{"formula": "Gd3TlC", "sg": "Pm-3m", "xc": "r²SCAN", "theoretical density [g/cm3]": 9.30, "E_compound − E_competing phases [meV/atom]": -116, "crystal binding energy relative to isolated atoms [eV per atom]": 4.85, "DOS(E_F) [per eV per atom]": 0.06}